crystal  case  method  slab thickness between the outermost non-H nuclei [Å]  smallest separation between two non-hydrogen atoms [Å]
zinc-blende Si0.5Ge0.5  (110) surface plane, slab thickness 9.9 Å, H-passivated  GGA-PBE  7.864  2.409